BrHN2Sr4 (space group #166)
functional: DFT (r2SCAN)
lattice constant a: 3.873 Å
lattice constant c: 40.91 Å